Formula, Symmetry, System, Functional, Remark, Result
monoclinic Pd2TeS3, "P2_1, monoclinic", "(001)-oriented surface, 12.4 Å thick", r2SCAN, "doubtful: the cells may differ in a second way, such as a distortion that only some of them made, so their differences needn't come from the stated change", density of states within about 0.2 eV of the Fermi level 0.257 states/eV per atom
Mg2PdZn, P4/mmm, -, PBEsol, -, density of states within about 0.2 eV of the Fermi level 0.309 states/eV per atom
orthorhombic Al3Ni3Zr2Hf, "Amm2, orthorhombic", "(010)-oriented surface, 5.9 Å thick", PBE, -, density of states within about 0.2 eV of the Fermi level 0.957 states/eV per atom
VSn2, Fddd, "(010) surface, 4.7 Å film", PBEsol, -, density of states within about 0.2 eV of the Fermi level 0.953 states/eV per atom
FeCo2Ni4, R-3m, "(11-20) surface, 6.1 Å film", PBEsol, -, density of states within about 0.2 eV of the Fermi level 1.197 states/eV per atom; spin polarisation near the Fermi level -71.18 %; largest spin moment on one atom 2.913 μB
MnP-type platinum silicide, -, "(001)-oriented surface, 5.9 Å thick", RPBE, -, density of states within about 0.2 eV of the Fermi level 0.514 states/eV per atom
tetragonal MoN (molybdenum mononitride), "I4/mmm, tetragonal", "(110)-oriented surface, 6.0 Å thick", PBEsol, -, density of states within about 0.2 eV of the Fermi level 0.277 states/eV per atom
Cu (copper), -, "(110)-oriented surface, 6.3 Å thick", PBEsol, -, density of states within about 0.2 eV of the Fermi level 0.280 states/eV per atom
tetragonal Al2NiRu, "P4/mmm, tetragonal", "(110)-oriented surface, 4.2 Å thick", PBEsol, -, density of states within about 0.2 eV of the Fermi level 0.848 states/eV per atom
SnNiAu, -, "slab model of the (001) surface, ca. 12 Å thick, outermost tin exchanged for antimony", r²SCAN+rVV10, doubtful, density of states within about 0.2 eV of the Fermi level 0.713 states/eV per atom
cubic palladium diselenide, -, "(010)-oriented surface, 6.3 Å thick", PBE, -, density of states within about 0.2 eV of the Fermi level 0.245 states/eV per atom
orthorhombic Mo3WTa2, "Amm2, orthorhombic", "(010)-oriented surface, 4.6 Å thick", PBE, doubtful, density of states within about 0.2 eV of the Fermi level 1.220 states/eV per atom